Simulation summary

1. F in R3̄m, at a pressure of 8 GPa: r2SCAN+D3(BJ) (remark: doubtful: two programs disagree under rVV10) hole effective mass (harmonic mean over directions) 2.566 m_e
2. Sr₂GeO₂S₂ in C2/m: mBJ (remark: doubtful) hole effective mass (harmonic mean over directions) 1.429 m_e
3. ScBiIn2O6 in P-6m2, on the lattice of YBiIn2O6: r²SCAN hole effective mass (harmonic mean over directions) 1.899 m_e
4. Sr₂SnCl₈ (strontium tin chloride) in C2/m: PBEsol (remark: doubtful) hole effective mass (harmonic mean over directions) 1.217 m_e